BaLuMn$_{2}$O$_{6}$ [P4/mmm]; LDA+U+SOC; density of states N(E) averaged over approximately E$_{F}$ ± 0.2 eV: 0.241 states/eV per atom; maximum site-projected spin moment: 2.886 Bohr magnetons; maximum absolute site-resolved orbital moment m$_{orb}$: 0.011 Bohr magnetons
Ca$_{2}$Ni$_{3}$PdGe$_{2}$P$_{2}$ [C2], lattice fixed to that of Ca$_{2}$PdRh$_{3}$Ge$_{2}$P$_{2}$; DFT (PBEsol); density of states N(E) averaged over approximately E$_{F}$ ± 0.2 eV: 0.595 states/eV per atom
ZrPt2S2Se4 [P3m1]; r2SCAN+rVV10; density of states N(E) averaged over approximately E$_{F}$ ± 0.2 eV: 0.113 states/eV per atom
WTi$_{2}$Se$_{6}$ [P$\bar{6}$m2]; rev-vdW-DF2; density of states N(E) averaged over approximately E$_{F}$ ± 0.2 eV: 0.282 states/eV per atom
Fe$_{7}$Ni [Cmmm], biaxial ε$_{∥}$ = +1.2%, (001) plane; DFT (PBEsol); density of states N(E) averaged over approximately E$_{F}$ ± 0.2 eV: 1.013 states/eV per atom; spin polarisation of the electronic states near the Fermi level: 17.90 %; maximum site-projected spin moment: 2.394 Bohr magnetons; ⟨σ$_{∥}$⟩ (tension positive): 4.246 GPa
D019 Ti$_{3}$In, ε = +1% along [1$\bar{1}$00], all other strain components zero; r2SCAN meta-GGA; density of states N(E) averaged over approximately E$_{F}$ ± 0.2 eV: 0.870 states/eV per atom; ΔE vs. the undeformed cell: 0.633 meV per atom; uniaxial stress (tension positive): 1.748 GPa
MoZn$_{5}$ [P$\bar{6}$2m]; MS-B86bl; density of states N(E) averaged over approximately E$_{F}$ ± 0.2 eV: 0.459 states/eV per atom
Nb3S2Te4 [P3m1]; GAM; density of states N(E) averaged over approximately E$_{F}$ ± 0.2 eV: 1.264 states/eV per atom